| Formula | Symmetry | Case | Method | Remark | Result |
|---|---|---|---|---|---|
| cubic silicon | Fd-3m | Si knock-on, PKA coordinated by 4 Si, 144-atom supercell, 0 K, recoil direction [0.78 0.26 1], 25° from the direction to a bonded neighbor, impact parameter 0.9 Å with the Si atom 3.7 Å ahead | r²SCAN molecular dynamics | not checked against measurements; may be too low, as the damage wasn't relaxed; from the kinematics of one head-on collision with a free atom | threshold Xe ion energy for any lasting displacement damage 33.9 eV; threshold electron energy for any lasting knock-on damage 209 keV |
| gas-phase conversion of SiBr₄ to SiBr₃OCH₃ via protonolysis by CH₃OH with release of HBr | - | - | ωB97M-V//ωB97X-D3(BJ) | this method missed its lab check on activation energies | 298 K activation enthalpy for the singlet channel measured from the separated-reactant asymptote 56.4 kJ mol⁻¹ |
| Zn2SnO4 | P4122 | Pb on Zn's site, on the 4c site with 4 O neighbours at a mean 1.99 Å | DFT-r2SCAN | - | nearest-neighbour distance dNN of Pb (neighbour: O), charge +2 2.06 angstrom; off-centre displacement of the Pb atom at charge +2 0.02 angstrom; nearest-neighbour distance dNN of Pb (neighbour: O), charge +1 2.15 angstrom; off-centre displacement of the Pb atom at charge +1 0.03 angstrom; nearest-neighbour distance dNN of Pb (neighbour: O), charge 0 2.24 angstrom; off-centre displacement of the Pb atom at charge 0 0.03 angstrom |
| short-circuited Pt/PbTiO₃/Pt heterostructure (tetragonal P4mm film, all layers (001)-oriented) | - | 17 cation planes thick, ending in PbO, fcc Pt strained to fit the film, single domain, with Ba in place of all the outermost cations at its top interface, polarized toward the top interface | HSE06 band edges on the r²SCAN+rVV10 line-up | this method missed its lab check; carriers spilled into the film in r2SCAN+rVV10, so barriers and fields reflect a pinned band edge, not the interface | EC − EF at the interface that the polarisation points away from 1.64 eV; electron barrier Φe at the interface with positive bound polarization charge 0.40 eV; hole Schottky barrier height with polarization pointing away from the interface 1.25 eV; Schottky barrier for holes ΦBp (P toward the contact) 2.49 eV |
| the aqueous cleavage of the Si-O bond of Si(OH)2F-OSiH3 (a cluster model of SiO2) by two HF | - | 3 further explicit waters, etchant at 1 mol/L, its parts already together, associative path | r²SCAN-D4/SMD//B3LYP-D4 | this method missed its lab check | free energy of the pre-reaction complex with respect to the isolated reactants at 25 °C 12.6 kJ mol⁻¹; Gibbs free energy of the first transition state (Si-F bond formation and 4 H transfers) relative to the separated reactants at 25 °C 37.0 kJ mol⁻¹; Gibbs energy change from the separated reactants to the first intermediate (adduct) at 25 °C 13.9 kJ mol⁻¹; G_rel of the 2nd TS (2 H transfers, T = 25 °C, zero at isolated reactants) 9.9 kJ mol⁻¹; free energy of intermediate 2 (an adduct) with respect to the isolated reactants at 25 °C 13.9 kJ mol⁻¹; G(TS3, Si-O breaking + H transfer) − G(separated reactants) at 25 °C 40.0 kJ mol⁻¹ |
| isolated slab with 6 metal-atom layers built from bulk ferroelectric Pca21 ZrO₂ in the (010) orientation | - | polar axis along c, under +3% biaxial strain, clean surfaces | r²SCAN+rVV10 | not checked against measurements; it may have no barrier to the lower form; only metastable | in-plane surface stress τ in the direction of the 5.24 Å cell vector (positive in tension) -2.53 N/m; surface stress perpendicular to the 5.24 Å cell edge (tensile positive) 1.66 N/m; unsigned shear surface stress along the cell's 5.24 Å side 0.01 N/m |
| Si-H bond cleavage in SiH(SiH₃)₂-H (Si cluster model) by aqueous HCl | - | reactants plus 3 explicit H2O, preformed etchant complex conc. 1 M, direct non-adduct route | DLPNO-CCSD(T)/CBS//B3LYP-D4 plus ωB97M-V/SMD solvation | this method missed its lab check; the change with temperature is unreliable | log₁₀(k_TST/s⁻¹) per bond (80 °C, [preassociated etchant] = 1 M) -4.9 |
| α-AlF₃(01-12) (CN = 5 site) | - | ligand transfer F* + AlCl(CH3)2 → CH3* + AlFCl(CH3), which hands CH3 to a top Al atom (originally bonded to 5 F), lateral cell area of 1.92 nm² | HSE06-D3(BJ)//r²SCAN+rVV10 | r2SCAN+rVV10 missed its lab check on barriers; a higher saddle may lie on the way; the saddle may be that of another motion | energy barrier from the adsorbed state 0.77 eV; energy of the transition state relative to the isolated reactants -1.35 eV; reverse activation energy from the adsorbed products 0.45 eV; overall barrier height with desorption, max(Ej − Ei) for state j after state i 3.01 eV |
| zinc-blende InSb | F-43m | Cu on In's site, with the pure elements as reservoirs | r²SCAN+rVV10 with HSE06 band edges | an unsure finite-size correction; not checked against measurements | ΔHf (EF = E_VBM + Eg/2) 1.75 eV; favored charge state for the Fermi level at the gap center -1 e |
| AlH₂Cl(ads) on Cu(111) | - | - | optB88-vdW//rev-vdW-DF2 | the same calculation in rev-vdW-DF2 missed its lab check on binding energies | harmonic-oscillator adsorption free energy at 10 Pa, 200 °C -0.29 eV; harmonic-oscillator adsorption free energy at 10 Pa, 300 °C -0.04 eV; harmonic-oscillator adsorption free energy at 10 Pa, 400 °C 0.21 eV |
| clean TiN(100) | - | RuO4 adsorbed on a full inhibitor layer of 3-hexyne (bound by hexyne → C6H9* + ½ H2; 2.8 per nm²), lateral cell area: 1.78 nm² | r²SCAN+rVV10 | not checked against measurements; its electronic state is in doubt | molecular adsorption energy (negative if bound) -4.76 eV |
| gaseous Bi(vinyl)2 | - | name: divinylbismuth | PBE0-D3(BJ)//ωB97X-D3(BJ) | not checked against measurements | IE_v 6.98 eV; adiabatic ionization energy 6.98 eV; E(neutral) − E(anion) with both at the neutral equilibrium geometry 1.12 eV; AEA 1.25 eV; negative-ion vertical detachment energy 1.23 eV |
| SiHBr adsorbed on Si-terminated tetragonal MoSi2(112) | - | - | rev-vdW-DF2 | - | Bader charge on the adsorbate (net) 0.00 e; work function change upon adsorption at one adsorbate per 1.24 nm² 0.23 eV; top harmonic vibrational frequency of the adsorbed species 2117 cm-1 |
| gaseous FeF(CO)2 | - | name: dicarbonylfluoroiron | binary-encounter-Bethe (BEB) theory on Hartree-Fock orbitals with an ωB97M-V threshold | not checked against measurements; Hartree-Fock's electronic state may differ from DFT's; a ground state's spin is unsure | total ionization cross section at an incident electron energy of 70 eV 8.18 Å²; total ionization cross section at an incident electron energy of 100 eV 8.68 Å²; total ionization cross section at an incident electron energy of 200 eV 7.91 Å²; total ionization cross section at an incident electron energy of 500 eV 5.25 Å²; total ionization cross section at an incident electron energy of 1000 eV 3.36 Å² |
| monoclinic (P21/c) Hf0.5Zr0.5O2 with Sc on 6.25% of the cation sites and compensating vacancies on 1.56% of the O sites | - | clamped to the polar phase's (111) plane at +1% biaxial strain, in its own lowest orientation, one quasi-random Hf15Zr15Sc2O63 cell | DFT (LDA) | not checked against measurements | energy referenced to the polar Pca21 film 26.1 meV per formula unit |
| cubic diamond (carbon) | - | Pd substitutional, q = +2, n_def = 1 × 10²⁰ cm⁻³, no scattering by free carriers | PBEsol (partly with r²SCAN force constants) + T-matrix and Boltzmann transport | the same calculation in r2SCAN missed its lab check on dopants that give free carriers; from a small supercell, whose images affect the defect strongly | lattice thermal conductivity reduction at 300 K 77 %; extra thermal resistivity at T = 300 K 1.4 m K/kW |